Computed values

Q: What does DFT (r2SCAN) give for Si-site As at the commensurate B20 CoSi(001)/TiN(111) heterointerface, Ti-terminated on the TiN side (substituting for Si 1.1 Å from the interface plane, one solute atom per 1.15 nm², matched at 6:15 surface cells, rotated by 0°, TiN strained by 1.5% and -2.4%) (remark: not checked against measurements; an idealized interface, with no sites tried inside the TiN; the host has moments that may be an artifact; the interface was relaxed in a higher electronic state)?
A: The segregation energy from a substitutional site in bulk CoSi (negative if bound) is -0.80 eV.

Q: What does DFT (r2SCAN) give for Al substituted on the Co site in the B20 CoSi(001)/O-terminated low-quartz SiO₂(0001) coincidence interface (substituting for Co 1.7 Å from the interface plane, one solute atom per 1.54 nm², matched at 8:7 surface cells, rotated by 0°, SiO2 strained by 2.9% and 1.8%) (remark: not checked against measurements; an idealized interface, with no sites tried inside the SiO2; the partner has distorted; the host has moments that may be an artifact; the interface was relaxed in a higher electronic state)?
A: The segregation energy from a substitutional site in bulk CoSi (negative if bound) is -2.44 eV.

Q: What does RPBE give for Si substituting for Co at the coincidence interface of B20 CoSi(001) with Ru(0001) (one antisite atom per 0.96 nm², matched at 5:15 surface cells, rotated by 11.6°, Ru strained by 2.5% and -1.4%) (remark: not checked against measurements; an idealized interface, with no sites tried inside the Ru; the interface was relaxed in a higher electronic state)?
A: The segregation energy from a substitutional site in bulk CoSi (negative if bound) (most stable site) is -2.66 eV.

Task: estimate the rev-vdW-DF2 result for Co substituting for Si at the coincidence interface of B20 CoSi(001) with two sheets of graphene (one antisite atom per 0.77 nm², matched at 4:15 surface cells, rotated by 15°, graphene strained by 0.8% and -3%) (remark: not checked against measurements; an idealized interface, with no sites tried inside the graphene; the interface was relaxed in a higher electronic state).
Answer: segregation energy from a substitutional site in bulk CoSi (negative if bound) (most stable site) -0.16 eV

Task: estimate the RPBE result for Si substituting for Co at the coincidence interface of B20 CoSi(001) with bcc Ta(110) (one antisite atom per 1.15 nm², matched at 6:15 surface cells, rotated by 1°, Ta strained by 2.7% and -3.2%) (remark: not checked against measurements; an idealized interface, with no sites tried inside the Ta; the interface was relaxed in a higher electronic state).
Answer: segregation energy from a substitutional site in bulk CoSi (negative if bound) (most stable site) -2.21 eV

Task: estimate the DFT (r2SCAN) result for Si substituting for Co at the coincidence interface of B20 CoSi(001) with Ti(0001) (substituting for Co 1.1 Å from the interface plane, one antisite atom per 1.15 nm², matched at 6:15 surface cells, rotated by 0°, Ti strained by 3.4% and -0.5%) (remark: not checked against measurements; an idealized interface, with no sites tried inside the Ti; the partner has distorted; a lower, rearranged form isn't counted; may not be fully relaxed; the host has moments that may be an artifact; the interface was relaxed in a higher electronic state).
Answer: segregation energy from a substitutional site in bulk CoSi (negative if bound) -1.88 eV

Task: estimate the DFT (r2SCAN) result for Sb substituting for Si at the coincidence interface of B20 CoSi(001) with Ta-terminated WC-type TaN(0001) (one solute atom per 1.54 nm², matched at 8:21 surface cells, rotated by 0°, TaN strained by -0.5% and -1.5%) (remark: not checked against measurements; an idealized interface, with no sites tried inside the TaN; the host has moments that may be an artifact; the interface was relaxed in a higher electronic state).
Answer: segregation energy from a substitutional site in bulk CoSi (negative if bound) (most stable site) -1.18 eV